Calculated properties

Within MACE-MPA-0 (machine-learned potential), monoclinic MoNb2ZrN4 (space group P2/m) (+0.8% uniaxial strain along [010]) is found to have an E_strain of 0.767 meV per atom and an axial stress under uniaxial loading (tensile positive) of 2.772 GPa.
CuPt-ordered In2PAs (+3% biaxial strain in the (10-10) plane) was studied in DFT (PBEsol), where its E_strain equals 15.87 meV per atom and its average in-plane stress (tensile positive) equals 3.106 GPa.
Ag3CuIn8 (space group C222) (-4.5% biaxial strain in the (001) plane) was studied in PET-MAD-S 1.6 (machine-learned potential), where its E_strain equals 26.50 meV per atom and its average in-plane stress (tensile positive) equals -4.518 GPa.
hexagonal TaNbP2 (space group P-6m2) (-3% uniaxial strain along [1-100], other dimensions held) was studied in PET-OMAD-S (machine-learned potential), where its E_strain equals 11.67 meV per atom and its axial stress under uniaxial loading (tensile positive) equals -8.304 GPa.
rhombohedral Mn2BiSbO6 (space group R3) (+2.25% biaxial strain in the (0001) plane, other dimensions held) was studied in PET-OMat-S (machine-learned potential), where its E_strain equals 9.400 meV per atom and its average in-plane stress (tensile positive) equals 4.769 GPa.
monoclinic CrNb3Hf3N7 (space group Cm) (-0.75% biaxial strain in the (010) plane) was studied in SevenNet-0 (machine-learned potential), where its E_strain equals 1.463 meV per atom and its average in-plane stress (tensile positive) equals -2.752 GPa.
InGaAl2P4 (space group Pm) (+6.75% shear strain between [001] and [100]) was studied in LAK, where its E_strain equals 12.88 meV per atom and its τ_shear equals 2.725 GPa.
Within PET-OMat-S (machine-learned potential), orthorhombic Cd2SeTe (space group Pmn2_1) (+4.5% shear strain between [001] and [100]) is found to have an E_strain of 2.366 meV per atom and a τ_shear of 0.517 GPa.
monoclinic SnSi3O8 (space group P2/m) (+0.8% biaxial strain in the (001) plane) was studied in rigid-ion Morse (force field), where its E_strain equals 1.652 meV per atom and its average in-plane stress (tensile positive) equals 3.562 GPa.
Within PET-OMat-S (machine-learned potential), eskolaite (Cr2O3) (-0.5% biaxial strain in the (11-20) plane) is found to have an E_strain of 0.578 meV per atom and an average in-plane stress (tensile positive) of -1.787 GPa.
hexagonal AlBNP (space group P-6m2) (+1% uniaxial strain along [11-20]) was studied in CHGNet 0.3.0+D3(BJ) (machine-learned potential), where its E_strain equals 0.754 meV per atom and its axial stress under uniaxial loading (tensile positive) equals 1.562 GPa.
Within DFT (PBEsol), orthorhombic GaIn2P3 (space group Imm2) (+2.25% shear strain between [010] and [100]) is found to have an E_strain of 0.921 meV per atom and a τ_shear of 0.555 GPa.
orthorhombic GeSi3O8 (space group Cmmm) (+2.25% shear strain between [010] and [001]) was studied in SevenNet-l3i5+D3(BJ) (machine-learned potential), where its E_strain equals 2.246 meV per atom and its τ_shear equals 3.880 GPa.
AlB5N6 (space group P-62m) (-4.5% uniaxial strain along [1-100], other dimensions held) was studied in GFN1-xTB (tight binding), where its E_strain equals 45.23 meV per atom and its axial stress under uniaxial loading (tensile positive) equals -32.84 GPa.
Within DFT (PBE), orthorhombic ScGe2NbO6 (space group Amm2) (-2% biaxial strain in the (001) plane) is found to have an E_strain of 6.576 meV per atom and an average in-plane stress (tensile positive) of -3.619 GPa.
monoclinic WNb3O8 (space group P2/m) (-3% uniaxial strain along [010]) was studied in PET-MAD-S 1.6 (machine-learned potential), where its E_strain equals 8.956 meV per atom and its axial stress under uniaxial loading (tensile positive) equals -8.719 GPa.